Calculated properties

When the Pt-terminated Pt/Pd bilayer supported on Ir(111) at T = 150 °C is calculated with RPBE adsorption energies and vibrations in a desorption rate by detailed balance, the desorption temperature T_des is 352 K.